Calculated properties

SmZnAsO (P4/nmm) was studied in r2SCAN, where its lattice thermal conductivity in its best direction at 300 K by the Boltzmann equation in r2SCAN equals 7.73 W/(m K).

orthorhombic magnesium silicon nitride was studied in r2SCAN+rVV10, where its lattice thermal conductivity in its best direction at 300 K by the Boltzmann equation in r2SCAN equals 62.61 W/(m K).

Within r2SCAN, Li2Na2B2O5 (Cmcm) is found to have a lattice thermal conductivity in its best direction at 300 K by the Boltzmann equation in r2SCAN of 3.82 W/(m K).

Zn2Sn3O8 (C2/m) was studied in r2SCAN, where its lattice thermal conductivity in its best direction at 300 K by the Boltzmann equation in r2SCAN equals 24.01 W/(m K).

Within r2SCAN, AlGa2InO6 (C2/c) is found to have a lattice thermal conductivity in its best direction at 300 K by the Boltzmann equation in r2SCAN of 16.77 W/(m K) and a rise in the lattice thermal conductivity in r2SCAN at 300 K with one isotope of each element of 0.54 %.

Within r2SCAN, Al2SbP (P-4m2) (temperature: 300, grain: 20) is found to have a lattice thermal conductivity in its best direction at 300 K by the Boltzmann equation in r2SCAN of 49.78 W/(m K), a mean lattice thermal conductivity with one isotope of each element at 300 K by the Boltzmann equation in r2SCAN of 45.65 W/(m K), a share of the heat-carrying phonons' scattering that is by four-phonon collisions at 300 K by the Boltzmann equation in r2SCAN of 10.4 %, a free path beyond which half of the heat is carried at 300 K by the Boltzmann equation in r2SCAN of 294.2 nm, a lattice thermal conductivity along a at 300 K by the Boltzmann equation in r2SCAN of 49.78 W/(m K) and a lattice thermal conductivity along b at 300 K by the Boltzmann equation in r2SCAN of 49.78 W/(m K).

Within r2SCAN, Be2CaTe3 (Cc) is found to have a lattice thermal conductivity in its best direction at 300 K by the Boltzmann equation in r2SCAN of 2.99 W/(m K).

cubic antiperovskite lithium oxide bromide was studied in r2SCAN, where its lattice thermal conductivity in its best direction at 300 K by the Boltzmann equation in r2SCAN equals 5.11 W/(m K).

silver orthogermanate (P4_2/n) was studied in r2SCAN, where its lattice thermal conductivity in its best direction at 300 K by the Boltzmann equation in r2SCAN equals 0.97 W/(m K).

In2Sr2SeS4 (P-3m1) was studied in r2SCAN+rVV10, where its lattice thermal conductivity in its best direction at 300 K by the Boltzmann equation in r2SCAN equals 6.31 W/(m K).

TiCuAgTe3 (C2/m) was studied in r2SCAN+rVV10, where its lattice thermal conductivity in its best direction at 300 K by the Boltzmann equation in r2SCAN equals 2.16 W/(m K).

Within r2SCAN, SnPtS (Pca2_1) is found to have a lattice thermal conductivity in its best direction at 300 K by the Boltzmann equation in r2SCAN of 14.98 W/(m K).

Within r2SCAN+rVV10, Mg2SeS (R-3m) (temperature: 300) is found to have a lattice thermal conductivity in its best direction at 300 K by the Boltzmann equation in r2SCAN of 6.05 W/(m K), a mean lattice thermal conductivity with one isotope of each element at 300 K by the Boltzmann equation in r2SCAN of 6.24 W/(m K), a share of the heat-carrying phonons' scattering that is by four-phonon collisions at 300 K by the Boltzmann equation in r2SCAN of 11.6 %, a free path beyond which half of the heat is carried at 300 K by the Boltzmann equation in r2SCAN of 15.9 nm, a lattice thermal conductivity along a at 300 K by the Boltzmann equation in r2SCAN of 6.05 W/(m K) and a lattice thermal conductivity along b at 300 K by the Boltzmann equation in r2SCAN of 6.05 W/(m K).

Within r2SCAN, AuNa2P (Cmcm) is found to have a lattice thermal conductivity in its best direction at 300 K by the Boltzmann equation in r2SCAN of 1.41 W/(m K).

delafossite AgLuO2 was studied in r2SCAN, where its lattice thermal conductivity in its best direction at 300 K by the Boltzmann equation in r2SCAN equals 14.58 W/(m K) and its rise in the lattice thermal conductivity in r2SCAN at 300 K with one isotope of each element equals 0.43 %.

Mg3ZnS4 (Pmn21) (temperature: 300, grain: 20) was studied in r2SCAN, where its lattice thermal conductivity in its best direction at 300 K by the Boltzmann equation in r2SCAN equals 14.45 W/(m K), its mean lattice thermal conductivity with one isotope of each element at 300 K by the Boltzmann equation in r2SCAN equals 14.47 W/(m K), its share of the heat-carrying phonons' scattering that is by four-phonon collisions at 300 K by the Boltzmann equation in r2SCAN equals 9.5 %, its free path beyond which half of the heat is carried at 300 K by the Boltzmann equation in r2SCAN equals 95.9 nm, its lattice thermal conductivity along a at 300 K by the Boltzmann equation in r2SCAN equals 14.24 W/(m K) and its lattice thermal conductivity along b at 300 K by the Boltzmann equation in r2SCAN equals 12.77 W/(m K).